First-principles data

At the HSE06+MBD (on r2SCAN+rVV10's structures) level, SiAs4Se8 [P-4] (scheme: MBD, parts: layers) shows an E_exf (HSE06+MBD) of 10.2 meV Å⁻².